crystal & case & theory & remark & result \\
\hline
alpha-cristobalite SiO$_2$ (101) surface carrying 4.9 × 10¹⁴ single silanols/cm² & band of the O-H stretch of OH bonded to Si (2 modes per cell) at the reacting site before the step O-H* + Mo(NtBu)2(NMe2)2 → O-Mo(NtBu)2(NMe2)* + HNMe2, 1.6 nm² cell & DFT (PBEsol) & such values missed their lab check in r2SCAN+rVV10 & harmonic freq. (intensity-weighted avg.) 3587 cm⁻¹ \\
hydroxyl-terminated α-Al$_2$O$_3$(0001) (15.3 μ-OH/nm²) & band of the O-H stretch of OH bonded to two Al (the lower in wavenumber of 2 such; 2 modes per cell) at the reacting site before the step O-H* + HfCl4 → O-HfCl3* + HCl, 1.4 nm² cell & r²SCAN+rVV10 & such values missed their lab check in r2SCAN+rVV10 & harmonic freq. (intensity-weighted avg.) 3806 cm⁻¹; band position with Morse anharmonic correction 3619 cm⁻¹; harmonic freq. (deuterated, H → D) 2769 cm⁻¹ \\
gaseous OsI3⁺ & triplet, cation of: osmium triiodide & ωB97X-D3(BJ) & - & harmonic frequency 1 of 6 (lowest to highest) 36 cm⁻¹; harmonic frequency 2 of 6 (lowest to highest) 59 cm⁻¹; harmonic frequency 3 of 6 (lowest to highest) 60 cm⁻¹; harmonic frequency 4 of 6 (lowest to highest) 218 cm⁻¹; harmonic frequency 5 of 6 (lowest to highest) 296 cm⁻¹; harmonic frequency 6 of 6 (lowest to highest) 296 cm⁻¹ \\
otherwise H-saturated Si(110) surface & band of the antisymmetric stretch of H bonded to Ge and Si (one mode per cell) at the reacting site after the step GeH3* → GeH* + H2(g) (at two bonded surface atoms (Si-GeH3 and Si-H)), 1.3 nm² cell & r²SCAN+rVV10 & the product may have lower forms & wave number (harmonic) 1498 cm⁻¹; harmonic freq. (deuterated, H → D) 1060 cm⁻¹ \\
hydroxylated ($\bar{1}$11) face of monoclinic-phase HfO$_2$ with singly coordinated OH at 2.3 nm⁻² and bridging OH at 2.3 nm⁻² & band of the bend of OH bonded to two Hf (one mode per cell) at the reacting site after the step OH* + CF3COOH → O2CCF3* + H2O, 1.3 nm² cell & DFT (PBEsol) & such values missed their lab check in r2SCAN+rVV10; the product may have lower forms & wave number (harmonic) 751 cm⁻¹ \\
β-Si$_3$N$_4$(0001) with NH$_2$ and NH coverages of 6.0 and 6.0 nm⁻² & band of the symmetric C-H stretch of CH2 bonded to C and Si (one mode per cell) at the reacting site after the step N-H* + Si(nPr)Cl3 → N-Si(nPr)Cl2* + HCl, 1.5 nm² cell & rev-vdW-DF2 & such values missed their lab check in r2SCAN+rVV10; the product may have lower forms & wave number (harmonic) 2906 cm⁻¹ \\
4H-SiC & Mg$_{\mathrm{Si}}$-C$_{\mathrm{Si}}$, 4H polytype, charge 0, C1 but nearly Cs symmetry, local vibrational mode: the 3rd highest of 4, mostly of atoms other than the defect's C, in a phonon gap & HSE06 at r²SCAN's lattice & its lab check passed, but had no case like this; the ground state's spin is unsure & wave number within the harmonic approximation 686 cm⁻¹ \\